Computed values

gas-phase dissociative ionization e⁻ + AlHPh → AlPh + H⁺ + 2 e⁻ by CCSD(T)//ωB97X-D3(BJ) (remark: not checked against measurements) -> Eth (thermochemical, 0 K) 15.55 eV
appearance of F⁺ from gaseous CF2I under electron impact (co-products: CFI + 2 e⁻) by CCSD(T)//ωB97X-D3(BJ) (remark: not checked against measurements) -> Eth (thermochemical, 0 K) 21.38 eV
appearance of F⁺ from gaseous GeHF2 under electron impact (co-products: GeHF + 2 e⁻) by B2GP-PLYP-D3(BJ)//ωB97X-D3(BJ) (remark: not checked against measurements) -> Eth (thermochemical, 0 K) 21.22 eV
gas-phase dissociative ionization e⁻ + HfF4(PMe3) → HfF3(PMe3)⁺ + F + 2 e⁻ by B2GP-PLYP-D3(BJ)//ωB97X-D3(BJ) (remark: not checked against measurements) -> Eth (thermochemical, 0 K) 12.23 eV
gas-phase electron-impact dissociative ionization e + NbOBr → NbBr⁺ + O + 2e by B2GP-PLYP-D3(BJ)//ωB97X-D3(BJ) (remark: not checked against measurements) -> Eth (thermochemical, 0 K) 14.75 eV
gas-phase ion-pair formation e⁻ + Ru(cod) → Ru⁻ + cod⁺ + e⁻, cod: 1,5-cyclooctadiene by B2GP-PLYP-D3(BJ)//ωB97X-D3(BJ) (remark: not checked against measurements; an atom's spin-orbit lowering may be too small) -> Eth (thermochemical, 0 K) 11.09 eV
gas-phase dissociative ionization e⁻ + WF5(NEtMe) → WF4(NEtMe)⁺ + F + 2 e⁻ by r2SCAN-D4//ωB97X-D3(BJ) (remark: not checked against measurements) -> Eth (thermochemical, 0 K) 12.20 eV
gas-phase dissociative electron attachment e⁻ + Co(CO)(NO)(OH2) → Co(NO)(OH2)⁻ (as loosely held pieces) + CO by PBE0-D3(BJ)//ωB97X-D3(BJ) (remark: not checked against measurements) -> Eth (thermochemical, 0 K) 0.90 eV
the gas-phase ion-pair formation e⁻ + CBrI → CI⁺ + Br⁻ + e⁻ by B2GP-PLYP-D3(BJ)//ωB97X-D3(BJ) (remark: not checked against measurements) -> Eth (thermochemical, 0 K) 7.91 eV
gas-phase electron-impact dissociative ionization e + IrOF3 → IrOF2⁺ + F + 2e by PBE0-D3(BJ)//ωB97X-D3(BJ) (remark: not checked against measurements) -> Eth (thermochemical, 0 K) 13.32 eV
gas-phase dissociative electron attachment e⁻ + ZnF(acac) → Zn(acac) + F⁻, acac: acetylacetonato by r2SCAN-D4//ωB97X-D3(BJ) (remark: not checked against measurements) -> Eth (thermochemical, 0 K) 1.97 eV
gas-phase electron-impact dissociative ionization e + WF2Cl4 → WFCl4⁺ + F + 2e by PBE0-D3(BJ)//ωB97X-D3(BJ) (remark: not checked against measurements) -> Eth (thermochemical, 0 K) 12.47 eV